HISS predicts that near-interfacial V_O in an amorphous La2O3/SiO2 bilayer, both layers amorphous (4.6 Å deep in the a-SiO2 layer measured from interface 2, bonded to 2 Si) (remark: one site in one model; a metastable level in HSE06; includes a wider rearrangement of the stack; not converged with the cell's size; the same calculation in HSE06 missed its lab check) has a transition level above valence band of amorphous La2O3 (+1/0) of 0.63 eV.